* LiAgPtSn (F$\bar{4}$3m, #216): PET-OMAD-S (machine-learned potential) G$_{Hill}$ 17.88 GPa, VRH Young's modulus 50.81 GPa, elastic tensor component C$_{11}$ 108.1 GPa, elastic tensor component C$_{12}$ 106.2 GPa, elastic tensor component C$_{44}$ 55.02 GPa, polycrystalline Poisson's ratio ν (Hill average) 0.421
* BaTa$_2$S$_6$ (P$\bar{3}$1m, #162): SevenNet-l3i5 (machine-learned potential) G$_{Hill}$ 10.69 GPa, VRH Young's modulus 29.22 GPa, elastic tensor component C$_{11}$ 78.33 GPa, elastic tensor component C$_{12}$ 46.56 GPa, elastic tensor component C$_{13}$ 23.40 GPa, elastic tensor component C$_{33}$ 33.41 GPa
* AgGaAl$_5$ (P4/mmm, #123): MACE-MPA-0 (machine-learned potential) G$_{Hill}$ 14.86 GPa, VRH Young's modulus 41.67 GPa, elastic tensor component C$_{11}$ 89.92 GPa, elastic tensor component C$_{12}$ 60.82 GPa, elastic tensor component C$_{13}$ 60.27 GPa, elastic tensor component C$_{33}$ 93.60 GPa
* PdCuZn (I4mm, #107): PET-OMAD-S (machine-learned potential) G$_{Hill}$ 40.97 GPa, VRH Young's modulus 112.8 GPa, elastic tensor component C$_{11}$ 174.0 GPa, elastic tensor component C$_{12}$ 139.5 GPa, elastic tensor component C$_{13}$ 146.3 GPa, elastic tensor component C$_{33}$ 159.6 GPa
* MnSnAl (P42/mmc): HSE (remark: doubtful) G$_{Hill}$ 31.34 GPa, VRH Young's modulus 77.23 GPa, elastic tensor component C$_{11}$ 99.94 GPa, elastic tensor component C$_{12}$ 5.66 GPa, elastic tensor component C$_{13}$ 32.27 GPa, elastic tensor component C$_{33}$ 94.88 GPa
* Cd$_6$S$_2$Te$_3$Se (P1, #1): SevenNet-l3i5+D3(BJ) (machine-learned potential) G$_{Hill}$ 12.03 GPa, VRH Young's modulus 33.26 GPa, polycrystalline Poisson's ratio ν (Hill average) 0.382, longitudinal acoustic velocity (polycrystalline average) 3.385 km/s, isotropic aggregate V$_S$ 1.480 km/s, θ$_D$ from the mean sound velocity 159.7 K
* ordered In$_{0.5}$Al$_{0.5}$O (Pna2$_1$, #33): SevenNet-0 (machine-learned potential) G$_{Hill}$ 26.90 GPa, VRH Young's modulus 65.53 GPa, polycrystalline Poisson's ratio ν (Hill average) 0.218, longitudinal acoustic velocity (polycrystalline average) 4.153 km/s, isotropic aggregate V$_S$ 2.494 km/s, θ$_D$ from the mean sound velocity 321.4 K
* Nb$_6$TaZn (I4/mmm, #139): PET-OMat-S (machine-learned potential) G$_{Hill}$ 17.38 GPa, VRH Young's modulus 50.25 GPa, elastic tensor component C$_{11}$ 186.3 GPa, elastic tensor component C$_{12}$ 144.4 GPa, elastic tensor component C$_{13}$ 135.5 GPa, elastic tensor component C$_{33}$ 184.7 GPa
* TiV4W (F-43m): PET-OMat-S (machine-learned potential) G$_{Hill}$ 46.03 GPa, VRH Young's modulus 127.3 GPa, elastic tensor component C$_{11}$ 244.5 GPa, elastic tensor component C$_{12}$ 148.0 GPa, elastic tensor component C$_{44}$ 44.62 GPa, polycrystalline Poisson's ratio ν (Hill average) 0.382
* ScHf$_2$N$_3$ (Immm, #71): PET-MAD-S 1.6 (machine-learned potential) G$_{Hill}$ 157.7 GPa, VRH Young's modulus 381.0 GPa, polycrystalline Poisson's ratio ν (Hill average) 0.208, longitudinal acoustic velocity (polycrystalline average) 6.333 km/s, isotropic aggregate V$_S$ 3.846 km/s, θ$_D$ from the mean sound velocity 560.1 K
* InScB$_2$Sb$_4$ (I$\bar{4}$2m, #121): MACE-MPA-0 (machine-learned potential) (remark: doubtful: it relaxed to a cell whose proportions differ from the given one's by over 8%) G$_{Hill}$ 10.04 GPa, VRH Young's modulus 28.00 GPa, elastic tensor component C$_{11}$ 54.71 GPa, elastic tensor component C$_{12}$ 34.47 GPa, elastic tensor component C$_{13}$ 36.36 GPa, elastic tensor component C$_{33}$ 82.79 GPa
* ordered Cs$_{1.5}$K$_{0.5}$PtH$_2$ (P$\bar{4}$m2, #115): PET-OMAD-S (machine-learned potential) G$_{Hill}$ 3.29 GPa, VRH Young's modulus 9.16 GPa, elastic tensor component C$_{11}$ 32.00 GPa, elastic tensor component C$_{12}$ 11.53 GPa, elastic tensor component C$_{13}$ 6.69 GPa, elastic tensor component C$_{33}$ 19.28 GPa